First-principles data

r2SCAN meta-GGA predicts that Li3Sn (space group Fm-3m) (metal: Li, role: anode, start: crystal) (remark: the crystal is unstable) has a mean voltage with Li down to 0.05 V of 0.31 V.
r2SCAN+rVV10 predicts that MnSc4S5 (space group I4/m) has a mean voltage with Li down to 0.05 V of 0.27 V, a capacity for Li down to 0.05 V of 678 mAh/g and a change of volume with Li down to 0.05 V of 95 %.